DFT results

## TiNbV$_{2}$N$_{4}$ in #123, (110)-plane biaxial strain: -2%
r2SCAN results
DOS within ~0.2 eV of E$_{F}$: 0.681 states/eV per atom
energy relative to the unstrained structure: 18.21 meV per atom
mean in-plane stress σ$_{∥}$ (positive = tensile): -16.31 GPa

## AsAl$_{3}$N$_{3}$Sb in #8
HISS results
DOS within ~0.2 eV of E$_{F}$: 0.045 states/eV per atom

## InGa2Se4 in P-42m, +2.4% biaxial strain in the (100) plane
r2SCAN results
DOS within ~0.2 eV of E$_{F}$: 0.319 states/eV per atom

## CrPd$_{5}$Cu$_{2}$ in #139
LDA results
remark: not the ground state
DOS within ~0.2 eV of E$_{F}$: 1.104 states/eV per atom
spin polarization near the Fermi level: 45.41 %
largest local magnetic moment (spin contribution): 2.785 Bohr magnetons

## NbS in P-6m2, +2% biaxial strain in the (10-10) plane, other dimensions held
LDA results
DOS within ~0.2 eV of E$_{F}$: 0.672 states/eV per atom
mean Fermi speed: 5.387 10⁵ m/s

## Sc$_{3}$RhCu$_{2}$Al$_{3}$ in #189
MS-B86bl results
DOS within ~0.2 eV of E$_{F}$: 0.788 states/eV per atom

## Mg$_{2}$CdSnSe$_{4}$ in #25
PBEsol results
DOS within ~0.2 eV of E$_{F}$: 0.098 states/eV per atom
Hill shear modulus: 33.59 GPa
modulus of elasticity (Hill average): 85.66 GPa
Voigt-Reuss-Hill Poisson ratio ν$_{VRH}$: 0.275
v$_{L}$ (polycrystal): 4.434 km/s
aggregate shear-wave velocity V$_{S}$: 2.471 km/s

## hafnium nitride (HfN) in #194
WC results
remark: doubtful: the k-mesh, or the interpolation on it, may be too coarse
DOS within ~0.2 eV of E$_{F}$: 0.258 states/eV per atom
mean Fermi speed: 5.389 10⁵ m/s